DFT results

According to DD-PBE0 on HSE06 geometries, the tellurium-tin pair (TeSi–SnSi) in Si (charge +1, spin 1/2, about C3v symmetry, nucleus: Sn with 3 Si at 2.51 to 2.52 Å and 1 Te at 2.83 Å, part of the defect, 4.35 Å from the atom with the most spin) (remark: probably depends on the cell's size; the isotropic part lacks core polarization) has an isotropic ¹¹⁹Sn hyperfine coupling constant A_iso of -8.98 MHz and an axial component b of the tin-119 hyperfine tensor (A∥ = A_iso + 2b) of -31.9 MHz.
According to r2SCAN ΔSCF on HSE06 geometries, an Al atom (bonded to 5 O at 1.78 to 1.93 Å; 4.7 Å from the defect's centre; 1.1 Å into the amorphous Al2O3 from the interface) at an O vacancy with added N (charge +5; 1.9 Å into the amorphous InGaZnO4 from the interface) in a stack of amorphous InGaZnO4 capped with amorphous Al2O3 (remark: atoms' shifts narrowly missed their lab check; one small model of the interface; includes a wider rearrangement of the stack; an unsure alignment; atoms move off their sites; the passivant doesn't stay bonded at the defect; the frozen core made Al's shifts 12% off in test molecules) has an Al 2p core-level shift (CLS) referenced to the same atom in the defect-free cell of 0.95 eV.
At the r²SCAN level, wurtzite GaN alloyed with Gd at 33.3% of the cation sites ((0001) film at -1% biaxial strain, one quasi-random Ga32Gd16N48 cell, uniform polarization reversal through the layered hexagonal structure) (remark: not checked against measurements) shows a ΔE_sw (switching barrier) of 372.1 meV per formula unit and an E_reversed − E_initial (dopants fixed in place) of 2.2 meV per formula unit.
According to r2SCAN+rVV10//rev-vdW-DF2, N2H4 adsorbed on the Ru(0001) surface precovered with 2.9 × 10^14 PF3/cm² (1.02 nm² cell) (remark: the same calculation in rev-vdW-DF2 missed its lab check on clean surfaces) has a chemisorption or physisorption energy (negative if bound) of -2.18 eV and a ΔΔE_ads vs. clean surface (positive = weaker binding) of -0.26 eV.
At the r2SCAN+rVV10//rev-vdW-DF2 level, Mo(acac)3 adsorbed on Mo(110) precovered with 9.1 O per nm² (1.75 nm² cell, acac: acetylacetonate) (remark: the same calculation in rev-vdW-DF2 missed its lab check on clean surfaces) shows a chemisorption or physisorption energy (negative if bound) of -4.73 eV and a ΔΔE_ads vs. clean surface (positive = weaker binding) of 2.56 eV.
According to PBEsol on HSE06 geometries, N on O's site next to S on O's site in β-Ga2O3 (C2/m) (charge 0, spin 1/2, on the O site with 3 Ga at a mean 1.91 Å and the O site with 3 Ga at a mean 1.87 Å, about C1 symmetry, nucleus: O with 3 Ga at 1.85 to 1.97 Å, 2.64 Å from the atom with the most spin) (remark: this charge is never the stable one) has a ¹⁷O isotropic hyperfine coupling constant of -19.1 MHz, a ¹⁷O dipolar hyperfine coupling T (A∥ = a_iso + 2T) of -14.8 MHz, a ¹⁷O quadrupole coupling constant of 4.85 MHz and a local spin population from Voronoi analysis of 0.090 electrons.
At the r²SCAN level, N at a vacancy trap on the C sublattice of WC (P-6m2) (remark: not checked against measurements) shows a log10 of the vacancy concentration per host atom required to trap 50% of the N at 100 °C of -103.3, a log10 of the vacancy concentration per host atom required to trap 50% of the N at 400 °C of -57.5 and a log10 of the vacancy concentration per host atom required to trap 50% of the N at 800 °C of -36.2.
At the HSE06 on r2SCAN geometries level, an O atom (bonded to 2 In and 1 Ga; 3.43 Å from the defect) at an O vacancy (charge +2; the missing O was bonded to 1 In and 2 Ga; nearest metals In at 1.9 Å, Ga at 2.2 Å, Ga at 2.7 Å, Ga at 3.4 Å and Ga at 3.5 Å) in a-In–Ga–Zn–O with cation ratio In:Ga:Zn = 3:2:1 (remark: such values missed their lab check; a learned potential made the glass; includes a lasting rearrangement of the glass) shows a ¹⁷O quadrupole coupling constant (C_Q) of 5.81 MHz.
According to r2SCAN + Landauer transport, Mn at the Σ5 (310)[001] symmetric tilt grain boundary in fcc Ir (substituting for Ir, 1.07 solute atoms per nm²) (remark: this method missed its lab check on pure metals' clean boundaries; what a magnetic solute adds depends strongly on the functional; may not be converged) has a spin-up specific resistance of 1.59 fΩ m² and a specific resistance, ↓ spin channel only of 1.57 fΩ m².
According to DD-PBE0 on HSE06 geometries, a copper atom occupying a lanthanum lattice site (CuLa) in A-La2O3 (charge +2, spin 1, about C1 symmetry) (remark: a lower, rearranged state exists) has a total net spin on copper atoms of 0.00 electrons, a total net spin on lanthanum atoms of -0.01 electrons and a total net spin on oxygen atoms of 2.02 electrons.
At the HSE06-D3(BJ)//r2SCAN+rVV10 level, the reaction O-TiCl3* + H2O → O-TiCl2(OH)* + HCl (co-reactant's ligand exchange; following O-H* + TiCl4 → O-TiCl3* + HCl; the grafted Ti is bonded to two O and one OH of the surface) on hydroxylated monoclinic ZrO2(001) surface bearing 7.5 bridging OH per nm² (1.07 nm² cell) (remark: r2SCAN+rVV10 missed its lab check on barriers; a lower path may exist; the barrier may be largely the molecule's release from another site) shows an activation energy from the adsorbed state of 1.70 eV, an energy of the activated complex with the isolated reactants taken as zero of 0.49 eV and an E_a,rev from an intermediate of 0.79 eV.
According to r²SCAN, an O atom (bonded to 4 Zn at 1.93 to 2.04 Å) in amorphous In-Zn oxide (In:Zn = 1:5) (defect-free, quenched sample 3) (remark: such values missed their lab check; a learned potential made the glass) has a ¹⁷O quadrupole coupling constant (C_Q) of 1.75 MHz and an electric field gradient asymmetry parameter of 0.16.
According to r2SCAN+rVV10, a C atom (bonded to H, 2 C and Zr; one of 5 alike) of intact adsorbed ZrCp(NMe2)3 on pristine GaAs (110) facet (coverage 0.74 per nm²) has an internuclear distance of the carbon-hydrogen bond of 1.08 angstrom, a minimum C–C bond length of 1.41 angstrom, a longest C-C bond distance of 1.42 angstrom, an internuclear distance of the carbon-zirconium bond of 2.52 angstrom and a vertical position with respect to the top non-H surface atom prior to adsorption of 3.0 angstrom.
According to harmonic transition-state theory on optB88-vdW//rev-vdW-DF2, the process Hf(NH2)F3(a) → Hf(HF)(NH)F2(a) at the Hf/N-terminated HfN(100) surface (remark: the same calculation in rev-vdW-DF2 missed its lab check on barriers; probably too high; no saddle, and the path may rise further) has a log10 of the rate constant of the forward reaction in s⁻¹ at 200 °C of -16.4, a log10 of the rate constant of the forward reaction in s⁻¹ at 300 °C of -10.9, a log10 of the rate constant of the forward reaction in s⁻¹ at 400 °C of -7.0 and a log10 k_b(300 °C) in s⁻¹, backward reaction of 11.8.
At the r2SCAN ΔSCF on r2SCAN+rVV10 geometries level, an O atom (in C4H11HfO2; bonded to C and Hf; one of 2 alike) of the adsorbed product of the step O-Hf(OEt)3* → O-HfH(OEt)2* + MeCH=O (earlier: Hf(OEt)4 monomer binds at O-H and loses OEt as EtOH) on α-cristobalite SiO2(101) with 4.9 single silanols per nm² (coverage 0.61 per nm²) (remark: not checked against measurements; the product may have lower forms) shows a core-level O 1s binding-energy shift (relative to O bonded to C and Hf in gaseous Hf(OEt)4, a mean over 4 such atoms) of 0.21 eV, an initial-state part of the O 1s shift (relative to O bonded to C and Hf in gaseous Hf(OEt)4, a mean over 4 such atoms) of 0.76 eV and a final-state (screening) part of the O 1s shift (relative to O bonded to C and Hf in gaseous Hf(OEt)4, a mean over 4 such atoms) of -0.55 eV.
According to DD-PBE0 on r2SCAN geometries, interstitial Ag in a-SiCN:H with 21 at.% H (mean over cells' lowest sites) (remark: not checked against measurements; the glass is a bond-switching model; the guest binds to a flaw of the glass in some cells) has an ε(−1/+1) − E_v of 2.31 eV.
According to B3LYP-D4/C-PCM, the fourth intermediate in the aqueous cleavage of the Si-N bond of SiF2-NH in the ring SiF2NH(SiH2NH)3 (a cluster model of silicon nitride) by water (helped by H3PO4) (3 further explicit waters, etchant at 1 mol/L, associative path; at this point: adduct) has a d(Si–N) for the bond to the leaving group of 1.916 angstrom.
According to r2SCAN+rVV10, the reaction O-H* + O-AlCl2* → (O)2AlCl* + HCl (later ligand exchange; following O-H* + AlCl3 → O-AlCl2* + HCl; the grafted Al is bonded to one O and two OH of the surface) on amorphous Ta2O5 with 4.7 OH/nm² (1.27 nm² cell) (remark: this method missed its lab check on barriers; one patch of a glass that a learned potential made) has an activation barrier of 1.11 eV, a barrier for the back reaction of the adsorbed products of 0.00 eV and an overall activation energy, largest rise from any state to a later one, with desorption included of 1.45 eV.
According to rev-vdW-DF2, the surface reaction CO(ad) → C(ad) + O(ad) on Rh(211) with coadsorbed carbon at 5.6 atoms/nm² (1.07 nm² cell) (remark: the layer has a lower arrangement that the search missed; the layer rearranges into a lower form than its reference) has a breaking C-O bond distance at the TS of 2.16 angstrom, an absolute value of the transition-state imaginary frequency, frozen slab of 254 cm⁻¹, a total net Bader charge of the adsorbed species in the TS geometry of -0.92 e and a ZPE(TS) − ZPE(reactant state) of -0.05 eV.
According to transition-state theory with Eckart tunneling on PBE0-D3(BJ)//ωB97X-D3(BJ), the gas-phase oxidative addition Ir(C2H4)Cp + CH4 → IrH(C2H4)(CH3)Cp (remark: the same calculation in ωB97M-V missed its lab check on rates; overstated, as the saddle lies below the reactants; may be far slower at low pressure) has a log10 of the high-pressure-limit rate constant (cm³ molecule⁻¹ s⁻¹) at 100 °C of -9.6, a log10 of the high-pressure-limit rate constant (cm³ molecule⁻¹ s⁻¹) at 200 °C of -10.1, a log10 of the high-pressure-limit rate constant (cm³ molecule⁻¹ s⁻¹) at 300 °C of -10.6 and a log10 of the high-pressure-limit rate constant (cm³ molecule⁻¹ s⁻¹) at 400 °C of -10.9.
According to DD-r2SCAN, Si on C's site next to vanadium (V, which isn't a vacancy) on Si's site in 4H-SiC (P63mc) (in its lowest form at each charge) (remark: not checked against measurements) has an ε(0/+1) − E_v of 1.51 eV, a pressure derivative of the (+1/0) level position above the valence-band maximum of 11 meV/GPa and a rate of change with pressure of E_C − E_T for the (+1/0) level of -8 meV/GPa.
According to optB86b-vdW on r2SCAN geometries, vacancy-mediated osmium diffusion in Ru2Al3 (I4/mmm) (on Ru's site, paired with a vacancy of Ru) (remark: not checked against measurements; an upper bound; activation energies built on it missed their lab check) has a migration barrier within the (001) plane of 2.96 eV, an upper bound on the migration barrier for three-dimensional diffusion of 6.93 eV and a highest transition-state energy among the impurity hops, referenced to the ground-state impurity–vacancy complex of 2.87 eV.
At the r2SCAN-D4//ωB97X-D3(BJ) level, e + YCl2(NiPr2) → NiPr2 + YCl2+ + 2e (dissociative ionization, gas phase) (remark: not checked against measurements) shows a thermochemical threshold E_th(0 K) of 10.26 eV.
According to HSE, an iron atom occupying an yttrium lattice site (FeY) in cubic Y2O3 (charge +1, spin 2, on the Y site with 6 O at a mean 2.28 Å, about Ci symmetry, nucleus: Y with 6 O at 2.25 to 2.43 Å, 3.48 Å from the atom with the most spin, mean of 2 alike) has a local spin population from Voronoi analysis of 0.002 electrons, a s contribution to the site's PAW-sphere spin magnetisation of 0.001 electrons, a site-projected net spin of p character (PAW sphere) of 0.003 electrons and a d contribution to the site's PAW-sphere spin magnetisation of 0.001 electrons.